Computed values

Calculations on a free-standing HfO₂ slab (parent phase: antipolar orthorhombic Pbca, orientation: (211), cation layers: 5) (indexed with a = 10.0 Å, b = 5.2 Å, c = 5.0 Å, coverage of 3 HF per 89 Å² on each surface) with r²SCAN+rVV10 (remark: not checked against measurements) yield a layer-resolved ECoN averaged over both slab faces, cation layer 1 from the surface of 6.3, a layer-resolved ECoN averaged over both slab faces, cation layer 2 from the surface of 6.8 and a layer-resolved ECoN averaged over both slab faces, cation layer 3 from the surface of 6.9. Calculations on the 5-cation-layer free-standing (111) slab of cubic P4̄3m ZrO₂ (biaxial strain -4.5%, clean termination, constrained to the original symmetry) with r²SCAN+rVV10 (remark: not checked against measurements; keeps its phase only while its symmetry is held) yield an effective coordination number in cation layer 1, counted from the positively polarized surface of 6.6, an effective coordination number in cation layer 2, counted from the positively polarized surface of 7.2, an effective coordination number in cation layer 3, counted from the positively polarized surface of 7.2, an effective coordination number in cation layer 4, counted from the positively polarized surface of 7.2 and an effective coordination number in cation layer 5, counted from the positively polarized surface of 6.7. Calculations on an unsupported 8-cation-layer Hf₀.₅Zr₀.₅O₂ (110) slab cleaved from the monoclinic P21/c phase (plane-by-plane Hf/Zr alternation, 1 × (3 O exchanged for 2 N) per surface, cell area 38 Å²) with r²SCAN+rVV10 (remark: not checked against measurements) yield a cation layer 1 effective coordination number (layers numbered from the higher-vacuum-level side) of 4.8, a cation layer 2 effective coordination number (layers numbered from the higher-vacuum-level side) of 5.8, a cation layer 3 effective coordination number (layers numbered from the higher-vacuum-level side) of 6.8, a cation layer 4 effective coordination number (layers numbered from the higher-vacuum-level side) of 6.6, a cation layer 5 effective coordination number (layers numbered from the higher-vacuum-level side) of 6.6 and a cation layer 6 effective coordination number (layers numbered from the higher-vacuum-level side) of 6.8.